Simulation summary

- F_i point defect near the interface of a-HfO2 on a-InGaZn4O7, 3.3 Å into the amorphous InGaZn4O7 from interface 1, bonded to 1 In + 1 Zn at charge -1: TASK (remark: one site in one model; shallow levels aren't counted; includes a wider rearrangement of the stack) charge state stable throughout the band gap of amorphous InGaZn4O7 -1 e